At the r2SCAN level, As on the Si site (site 3 of 4) in orthorhombic Pt$_{3}$Ni$_{3}$Ge$_{2}$Si$_{4}$ in Pmm2 (1 out of 16) (remark: doubtful: it includes the strain energy of another functional's geometry) shows an energy of substitution of 0.85 eV.
At the MACE-MPA-0 (machine-learned potential) level, tetragonal Y$_{4}$Ga$_{2}$O in I4/mmm shows a minimum optical phonon frequency ω$_{min}$ at the Γ point (imaginary modes negative) of 70.76 cm^-1.
At the r²SCAN+rVV10 level, Co on the W site in 2H-WSe$_{2}$ (1 out of 8) (remark: doubtful: the moment doesn't fit the electron count, so bands are partly filled on this k-mesh) shows a calculated gap between the highest occupied and lowest unoccupied levels of 0.000 eV.
At the HSE06 level, Fe on the Ge site in tetragonal Hf$_{3}$Ge$_{2}$ in P4/mbm (1 out of 12) shows an energy of substitution of 3.48 eV.
At the HSE06 level, the tetragonal Pt$_{8}$Ge (100) surface in I4/mmm (8.3 Å thick film) (remark: doubtful: it includes the strain energy of another functional's geometry) shows a surface energy of 1.77 J m-2.
According to rVV10, trigonal ZrSn$_{2}$Se$_{6}$ in P$\bar{3}$1m (remark: doubtful: it relaxed to a cell whose proportions differ from the given one's by over 8%) has a V/N of 27.0 Å³ per atom.
At the PET-OMat-S (machine-learned potential) level, Cu on the Mg site in monoclinic MgCd$_{2}$HgTe$_{4}$ in Pm (1 out of 4) shows an energy of substitution of 1.82 eV.
According to HSE06, the (110) surface of Ru2CoCuAl4 in P4mm (10.5 Å film) has a DOS near E$_{F}$ (about ±0.2 eV) of 0.298 states/eV per atom, a spin polarisation in the vicinity of the Fermi level of 19.44 % and a max. atomic spin moment m$_{s}$ of 1.621 Bohr magnetons.
At the r2SCAN level, a neutral Mg vacancy (6-fold site) in rhombohedral Mg$_{2}$GaAl$_{3}$O$_{8}$ in R3m (56-site supercell) shows a total spin moment m$_{s}$ of the cell of 2 Bohr magnetons and a max. atomic spin moment m$_{s}$ of 0.466 Bohr magnetons.
At the LDA level, orthorhombic AgTaSe$_{2}$S in Cmc2$_{1}$ (remark: doubtful: it includes the strain energy of another functional's geometry) shows a formation energy per atom of -0.63 eV atom⁻¹.
According to r²SCAN+D3(BJ), a sheet of CdAt2 in R-3m (4 layers) has an E$_{vac}$ − E$_{CBM}$ of 4.00 eV.
According to r2SCAN, the hexagonal CaCuAs (11$\bar{2}$0) surface in P$\bar{6}$m2 (10.2 Å thick film) has a DOS near E$_{F}$ (about ±0.2 eV) of 0.120 states/eV per atom.
At the HSE06 level, the tetragonal ZrW$_{2}$MoN$_{2}$ (110) surface in P4mm (6.4 Å thick film) shows a calculated energy band gap of 0.00 eV.
According to SCAN+rVV10, Nb on the Te site in monoclinic AuCuTeSe$_{3}$ in P2$_{1}$/m (1 out of 4) (remark: doubtful: it includes the strain energy of another functional's geometry) has an energy of substitution of 2.04 eV.
At the r2SCAN level, the orthorhombic Ba$_{2}$AuCu (110) surface in Amm2 (9.7 Å thick film) shows a DOS near E$_{F}$ (about ±0.2 eV) of 0.747 states/eV per atom.
According to r²SCAN+D3(BJ)-ATM, neutral Pd on the Sb site (5-fold site) in tetragonal La$_{2}$Pd$_{4}$BiSb$_{3}$ in P$\bar{4}$m2 (30-site supercell) has a DOS near E$_{F}$ (about ±0.4 eV) of 0.455 states/eV per atom.